Simulation summary

Within r²SCAN on HSE06 geometries, a Ca_Al center in AlN (charge +1, spin 1, about Cs symmetry, nucleus: Al with 4 N at 1.86 to 1.91 Å, 1.91 Å from the atom with the most spin, mean of 2 alike) (remark: the isotropic part lacks core polarization) is found to have an isotropic ²⁷Al hyperfine coupling a of -11.6 MHz and an axial ²⁷Al hyperfine coupling b (A∥ = a + 2b) of 0.33 MHz. C_O-C_O in corundum (Al2O3) (charge 0, spin 1, about C1 symmetry, nucleus: Al with 3 O at 1.77 to 1.83 Å and 2 C at 1.94 to 1.98 Å, 1.94 Å from the atom with the most spin) was studied in r²SCAN on HSE06 geometries (remark: the isotropic part lacks core polarization), where its isotropic ²⁷Al hyperfine coupling a equals 2.71 MHz and its axial ²⁷Al hyperfine coupling b (A∥ = a + 2b) equals 6.91 MHz. Within r²SCAN on HSE06 geometries, B_Si-Al_Si in HfSiO4 [I41/amd] (charge -1, spin 1/2, about Cs symmetry, nucleus: Al with 4 O at 1.72 to 1.73 Å, part of the defect, 3.2 Å from the atom with the most spin) (remark: the isotropic part lacks core polarization) is found to have an isotropic ²⁷Al hyperfine coupling a of -2.40 MHz and an axial ²⁷Al hyperfine coupling b (A∥ = a + 2b) of 0.41 MHz. Al on La's site next to a vacancy of O in hexagonal La2O3 [P-3m1] (charge +1, spin 1/2, on the O site with 6 La at a mean 2.73 Å, about Cs symmetry, nucleus: Al with 4 O at 1.80 to 1.81 Å, part of the defect, 6.01 Å from the atom with the most spin) was studied in HSE06 (remark: the isotropic part lacks core polarization), where its isotropic ²⁷Al hyperfine coupling a equals -2.33 MHz and its axial ²⁷Al hyperfine coupling b (A∥ = a + 2b) equals 0.29 MHz. Al on Ge's site next to Si on Ge's site in α-quartz GeO2 [P3121] (charge +1, spin 1, about C1 symmetry, nucleus: Al with 4 O at 1.68 to 1.84 Å, part of the defect, 1.84 Å from the atom with the most spin) was studied in PBEsol on HSE06 geometries (remark: the isotropic part lacks core polarization), where its isotropic ²⁷Al hyperfine coupling a equals -19.3 MHz and its axial ²⁷Al hyperfine coupling b (A∥ = a + 2b) equals -0.29 MHz. N_O-Al_Hf in polar orthorhombic HfO2 [Pca21] (charge +1, spin 1/2, on the O site with 3 Hf at a mean 2.10 Å, about C1 symmetry, nucleus: Al with 4 O at 1.81 to 2.02 Å and 1 N at 1.93 Å, part of the defect, 1.93 Å from the atom with the most spin) was studied in HSE06 (remark: the electron may be partly the host's own; the isotropic part lacks core polarization), where its isotropic ²⁷Al hyperfine coupling a equals -33.8 MHz and its axial ²⁷Al hyperfine coupling b (A∥ = a + 2b) equals 0.72 MHz. Al on Ti's site next to Mg on Ti's site in rutile TiO2 [P42/mnm] (charge 0, spin 1/2, about C1 symmetry, nucleus: Al with 6 O at 1.77 to 2.04 Å, part of the defect, 2.04 Å from the atom with the most spin) was studied in PBEsol on HSE06 geometries (remark: a lower, rearranged state exists; the isotropic part lacks core polarization), where its isotropic ²⁷Al hyperfine coupling a equals -8.55 MHz and its axial ²⁷Al hyperfine coupling b (A∥ = a + 2b) equals 0.97 MHz. Within PBEsol on HSE06 geometries, Ti_Si-Al_Si in β-Si3N4 (charge 0, spin 1/2, about C1 symmetry, nucleus: Al with 4 N at 1.81 to 1.90 Å, part of the defect, 1.9 Å from the atom with the most spin) (remark: the isotropic part lacks core polarization) is found to have an isotropic ²⁷Al hyperfine coupling a of -12.8 MHz and an axial ²⁷Al hyperfine coupling b (A∥ = a + 2b) of 0.33 MHz.